Simulation summary

We ran PBEsol+DMFT on C3 O1 V6 [R3] and found that its maximum dynamically screened moment of a d shell in the paramagnetic state is 0.171 μ_B, its largest instantaneous d-shell magnetic moment is 1.805 μ_B and its quasiparticle mass renormalization is 1.288.
When Hf2 Nb1 Se3 Te3 [P3m1] is calculated with PBEsol+DMFT, the maximum dynamically screened moment of a d shell in the paramagnetic state is 0.298 μ_B, the largest instantaneous d-shell magnetic moment is 1.766 μ_B and the quasiparticle mass renormalization is 1.152.
When Cr6 Fe7 [R-3m] is calculated with PBEsol+DMFT, the maximum dynamically screened moment of a d shell in the paramagnetic state is 0.644 μ_B, the largest instantaneous d-shell magnetic moment is 2.237 μ_B and the quasiparticle mass renormalization is 1.590.
When iron disilicide (FeSi2) [Fm-3m] (+1.5% biaxial (111) strain at constant perpendicular cell length) is calculated with PBEsol+DMFT, the maximum dynamically screened moment of a d shell in the paramagnetic state is 0.335 μ_B, the largest instantaneous d-shell magnetic moment is 1.624 μ_B and the quasiparticle mass renormalization is 1.377.